Calculated properties

With r²SCAN, we obtain for an O atom (bonded to 2 Ga and 2 Zn; 3.59 Å from the defect) at an O vacancy (charge 0; the missing O was bonded to 1 Ga and 2 Zn; nearest metals Zn at 1.4 Å, Ga at 1.7 Å, Zn at 1.9 Å, Ga at 3.1 Å and Ga at 3.4 Å) in amorphous gallium zinc oxide with an atomic Ga:Zn ratio of 1:1 (remark: not checked against measurements; a learned potential made the glass; with the core hole its sign may differ) an initial-state O 1s binding-energy shift (relative to its element's mean in the defect-free film) of 0.51 eV and an initial-state O 1s binding-energy shift (relative to the same atom without the defect) of 0.05 eV.

Calculations on a free-standing [100] nanowire (d = 0.47 nm) of OsSi [Pm-3m] (4-atom Os2Si2 repeat unit) with PBEsol on rescaled r2SCAN geometries (remark: this method missed its lab check on elements' work functions; run without spin, though it may be magnetic) yield a work function of 4.53 eV.

With rev-vdW-DF2, we obtain for a stack of α-In2Se3-type Ga2Se3 (fourfold side up), α-In2Se3-type Ga2Se3 (fourfold side down) and α-In2Se3-type Ga2Se3 (fourfold side down) (bottom to top) in AcBbA BaAcB AbBcA stacking (anion positions in capital letters, lowest atomic plane first) (remark: not checked against measurements; rough, as the gap is nearly or fully closed; sensitive to the choice of valence shells) an interlayer binding energy (per interface) of 16.27 meV/Å².

With r2SCAN+rVV10, we obtain for the band of the rock of CH3 bonded to N (mixed with the antisymmetric N-C stretch of CH3 bonded to N; the 3rd highest in wavenumber of 3 such; 4 modes per cell) at the reacting site after the step N-H* + HfCp(NMe2)3 → N-Hf(C5H5)(NMe2)2* + HNMe2 on β-Si3N4(0001) surface terminated with 6.0 NH2 and 6.0 NH per nm² (A_cell = 1.5 nm²) (remark: such values missed their lab check in r2SCAN+rVV10; the product may have lower forms) a harmonic wavenumber (intensity-weighted mean) of 1073 cm-1 and a harmonic wavenumber with D in place of H of 829 cm-1.

With r²SCAN, we obtain for a Zn atom (bonded to 4 O; 3.76 Å from the defect) at an O vacancy (charge 0; the missing O was bonded to 1 In and 3 Zn; nearest metals In at 2.1 Å, Zn at 2.2 Å, Zn at 2.5 Å, Zn at 2.7 Å and Zn at 3.1 Å) in amorphous indium zinc oxide with an atomic In:Zn ratio of 1:5 (remark: not checked against measurements; a learned potential made the glass; it may ionize in a larger cell; with the core hole its sign may differ) an initial-state Zn 1s binding-energy shift (relative to its element's mean in the defect-free film) of 0.37 eV and an initial-state Zn 1s binding-energy shift (relative to the same atom without the defect) of 0.23 eV.

With HSE06, we obtain for the (N_B–H_i) defect complex in h-BN [P63/mmc] (at the measured lattice, charge 0, spin 1/2, about Cs symmetry, nucleus: N with 1 H at 1.00 Å and 2 B at 1.42 Å, 2.41 Å from the atom with the most spin) an isotropic ¹⁴N hyperfine coupling a of 1.69 MHz, an axial ¹⁴N hyperfine coupling b (A∥ = a + 2b) of 1.64 MHz, a net spin on the atom (in its Voronoi cell) of 0.021 electrons, a net s spin on the atom (in its PAW sphere) of 0.001 electrons and a net p spin on the atom (in its PAW sphere) of 0.015 electrons.

Calculations on the Ni_Ga defect in GaSb (spin state with total moment 2 μB for defect charge -1 and 1 μB for defect charge -2) with DD-r2SCAN yield a transition level above valence band (-1/-2) of 0.69 eV and a transition level below conduction band (-1/-2) of 0.02 eV.

With binary-encounter-Bethe (BEB) theory on G0W0 levels//ωB97X-D3(BJ), we obtain for gaseous TaCl4I (name: tetrachloroiodotantalum) (remark: not checked against measurements) a total electron-impact ionization cross section at 12 eV of 0.765 Å², a total electron-impact ionization cross section at 15 eV of 4.06 Å², a total electron-impact ionization cross section at 20 eV of 10.1 Å², a total electron-impact ionization cross section at 30 eV of 17.5 Å², a total electron-impact ionization cross section at 50 eV of 22.6 Å² and a total electron-impact ionization cross section at 70 eV of 23.2 Å².

Calculations on an In atom (neighbours O at 2.03, 2.09 and 2.10 Å; H at 1.72 Å; nearest metal In at 3.16 Å; 1.72 Å from the defect) at an O vacancy holding two H (charge 0; as two H on metals; the missing O was bonded to 2 In and 1 Ga; nearest metals Ga at 1.8 Å, In at 2.1 Å, In at 2.5 Å, Ga at 3.0 Å and Zn at 3.0 Å) in amorphous indium gallium zinc oxide with an atomic ratio of In:Ga:Zn = 2:3:1 with HSE06 ΔSCF on r2SCAN geometries (remark: not checked against measurements; a learned potential made the glass) yield a core-level In 3d binding-energy shift (relative to its element's mean in the defect-free film) of 0.22 eV.

With HSE06 on r2SCAN geometries, we obtain for an In atom (bonded to 6 O at 2.13 to 2.33 Å) in amorphous In-Ga oxide (In:Ga = 2:1) (defect-free, quenched sample 3) (remark: such values missed their lab check, which had only other elements; a learned potential made the glass) a quadrupole coupling C_Q of ¹¹⁵In of 152 MHz.

With ωB97X-D3(BJ), we obtain for gaseous MnCp(C2H4)(CO)2⁺ (doublet, cation of: dicarbonyl(cyclopentadienyl)(ethylene)manganese) a Hirshfeld charge on the Mn atom of 0.14 e, a Hirshfeld charge on the cyclopentadienyl ligand of 0.37 e, a Hirshfeld charge on the ethylene ligand of 0.23 e, a least positive Hirshfeld charge on one carbonyl ligand of 0.11 e, a most positive Hirshfeld charge on one carbonyl ligand of 0.15 e and a Hirshfeld spin population on the Mn atom of 0.99.

Calculations on aq. HO2⁻ oxidation of SiH2(OH)-SiF3 (Si-Si bond, Si cluster model) (3 extra explicit H2O, [etchant] = 1 M, multistep oxidation pathway) with LC-ωPBE-D3(BJ)/SMD//B3LYP-D4 (remark: this method missed its lab check; counts from a minimum that may not be reached) yield a Gibbs energy barrier at 25 °C (largest rise from the reactants or any minimum reached first, even off the path) of 63.9 kJ/mol and a log10 of the Eyring rate per bond in s⁻¹ (25 °C, 1 mol/L of etchant) of 1.6.

With ωB97M-V//ωB97X-D3(BJ), we obtain for gaseous Sc(OH)(OiPr)2 (name: hydroxodiisopropoxoscandium) a change in the cation's energy on relaxing from the neutral's geometry of -0.70 eV.

With PBEsol, we obtain for the band of the Si-O stretch of OH bonded to Si (the higher in wavenumber of 2 such; one mode per cell) at the reacting site after the step O-H* + Hf(MeCp)2Me(OMe) → O-Hf(MeCp)Me(OMe)* + MeCpH on α-cristobalite SiO2(101) slab bearing 4.9 single silanols (≡Si-OH) per square nanometer of surface (A_cell = 1.6 nm²) (remark: such values missed their lab check in r2SCAN+rVV10; the product may have lower forms) a harmonic wavenumber of 944 cm-1.

Calculations on interstitial O near the interface of Al2O3 on GaN(0001) (2.9 Å into the amorphous Al2O3 from interface 2, the N face, (000-1), of GaN against Al2O3, bonded to 2 Al + 1 O at charge 0, bonded to 4 Al at charge -2) with HISS (remark: one site in one model; its depth differs with its charge; the same calculation in HSE06 missed its lab check) yield an effective correlation energy U (charge -1) of -0.55 eV.

Calculations on the reaction Ru(Me-amd)(CO)2* → Ru(CO)2* + Me-amd* on Al/Ru-terminated RuAl(110) (Me-amd: N,N'-dimethylacetamidinate) with optB88-vdW//rev-vdW-DF2 (remark: this method puts whole depositions too far uphill) yield a reaction energy (each species adsorbed separately) of 0.11 eV.

With r²SCAN, we obtain for a Ga atom (with a share of the trapped electrons; neighbours O at 1.88, 2.01, 2.04 and 2.34 Å; nearest metal Ga at 2.64 Å; 1.67 Å from the defect) at an O vacancy (charge 0; the missing O was bonded to 3 Ga; nearest metals Ga at 1.7 Å, Ga at 1.7 Å, Ga at 2.1 Å, Ga at 3.1 Å and Ga at 3.2 Å) in Ga2O3 with an amorphous structure (remark: such values missed their lab check; a learned potential made the glass) a quadrupole coupling C_Q of ⁷¹Ga of -26.3 MHz and a field-gradient asymmetry η of 0.20.

With r2SCAN+rVV10 with HSE06 band edges, we obtain for the Cl_Sb defect in Al2SbAs [P-4m2] (alloy with an ordered atomic arrangement) (remark: a further charge may be stable) a highest stable charge of 2 e and a lowest stable charge of 0.00 e.

Calculations on Fe on Ti's site in Ti2AlC [P63/mmc] with RPBE on r2SCAN geometries (remark: not checked against measurements) yield a solution energy (against bulk Fe and bulk Ti) of 1.89 eV.

Calculations on the surface reaction HCOOH* → CHOH* + O* over Mo(110) in the presence of 2.3 adsorbed acac groups per nm² (1.75 nm² cell, acac: acetylacetonate) with r2SCAN+rVV10//rev-vdW-DF2 (remark: the same calculation in rev-vdW-DF2 missed its lab check on clean surfaces' barriers; the layer has a lower arrangement that the search missed; any barrier to entering the layer is left out) yield an energy of the transition state relative to the gas-phase reactant of -1.20 eV.

Calculations on antipolar Pbca-Hf0.5Zr0.5O2 with 6.25% of the host cations replaced by calcium and 3.12% of the oxygen sites left vacant to compensate (ε_xx = ε_yy = -2% referred to the polar phase's (111) plane, this phase's own lowest-energy orientation, one SQS realization, Hf15Zr15Ca2O62) with r2SCAN+rVV10 yield a mean Bader charge of Ca of 1.59 e, a mean Bader charge of Hf of 2.72 e, a mean Bader charge of Zr of 2.68 e and a mean Bader charge of O of -1.36 e.

Calculations on O vacancy in the vicinity of the a-HfO2/a-La2O3 interface (0.5 Å into the amorphous La2O3 from interface 1, total charge 0, reaction: the O vacancy + H2 → 2 H on its cations) with RPBE (remark: one path at one site in one model; the H2 is bound to the site; a doubtful saddle; no saddle lies above both ends; not checked against measurements) yield a reverse barrier of 2.25 eV.

Calculations on one impact of a neutral 25 eV Ar atom on bare monoclinic ZrO2(-111) (incident along the normal, aimed at a point 0.1 Å from the highest Zr atom, on a line that passes 1.71 Å from O at the top and 0.10 Å from Zr 0.9 Å below the top, slab at 0 K, at the moment of the greatest force on the projectile) with RPBE on r2SCAN geometries (remark: not checked against measurements; one trajectory, not a mean) yield a potential energy (relative to the slab at rest and the projectile far away) of 18.70 eV.

Calculations on a Zn atom (neighbours O at 1.91, 2.18, 2.34 and 2.38 Å; H at 1.72 Å; nearest metal Ga at 2.97 Å; 1.72 Å from the defect) at an O vacancy holding one H (charge -1; as H on metal; the missing O was bonded to 1 In, 1 Ga and 1 Zn; nearest metals Zn at 2.2 Å, Ga at 2.2 Å, In at 2.5 Å, Ga at 2.8 Å and Zn at 3.1 Å) in amorphous In-Ga-Zn oxide (In:Ga:Zn = 1:4:1) with LAK on r2SCAN geometries (remark: such values missed their lab check; a learned potential made the glass; it may ionize in a larger cell; metals trap two of the electrons, and in HSE06 such forms are almost never as stable as charge +1) yield a quadrupole coupling C_Q of ⁶⁷Zn of -36.2 MHz and a field-gradient asymmetry η of 0.85.